Computed values

We ran scalar-relativistic MP2 on an isolated system of one neutral bromine atom and one neutral indium atom (lowest electronic state found, spin-unrestricted) (remark: unlike r2SCAN's) and found that its excess of α over β electrons at an interatomic distance of 0.6 Å is 0.00.
We ran r2SCAN meta-GGA on interstitial H in amorphous In-Ga-Zn-O with an In:Ga:Zn atomic ratio of 1:1:2 (charge +1, as a hydroxyl whose O is bonded to Ga at 1.97 Å, Zn at 2.10 Å, Zn at 2.21 Å, with the next O 2.25 Å from H) (remark: a learned potential made the glass; this method's wavenumbers just missed their lab check) and found that its harmonic O–H stretch wavenumber is 3670 cm-1, its R_O-H is 0.971 angstrom and its Bader charge of the hydrogen atom is 0.56 e.